DFT results

Task: estimate the optB88-vdW result for AlGaSSe2 (R3m).
Answer: ΔH_f -0.9 eV per atom

Task: estimate the vdW-DF3-opt1 result for tetragonal Ga2AgW (P4/mmm, #123).
Answer: ΔH_f 0.2 eV per atom

Q: What does DFT-r2SCAN give for monoclinic Zn5S3Te2 (C2, #5)?
A: The ΔH_f is -0.8 eV per atom.

Task: estimate the r2SCAN+SOC result for monoclinic AlAgSeTe (Cc, #9).
Answer: ΔH_f -0.6 eV per atom

Task: estimate the DFT-PBEsol result for hexagonal AlTa2ZrC2 (P6_3mc, #186).
Answer: ΔH_f -0.7 eV per atom

Q: What does mBEEF give for cubic NbGaO4 (F-43m, #216)?
A: The ΔH_f is -2.6 eV per atom.

Q: What does r2SCAN+rVV10 give for Li4SrSb2 (R-3m)?
A: The ΔH_f is -0.9 eV per atom.

Q: What does SevenNet-0 (machine-learned potential) give for Ag2Al (I4/mmm)?
A: The ΔH_f is -0.1 eV per atom.

Q: What does r2SCAN-L give for tetragonal ZrFe4Si3 (P4/mmm, #123)?
A: The ΔH_f is -0.3 eV per atom.

Q: What does DFT-PBEsol give for orthorhombic In2GaZnAu4Eu2 (C222, #21)?
A: The ΔH_f is -0.5 eV per atom.

Q: What does DFT-r2SCAN give for tetragonal GaMnLa (P4/nmm, #129) (remark: not the ground state; doubtful)?
A: The ΔH_f is -0.5 eV per atom.

Task: estimate the DFT-r2SCAN result for rhombohedral AlBiO3 (R-3, #148).
Answer: ΔH_f -2.3 eV per atom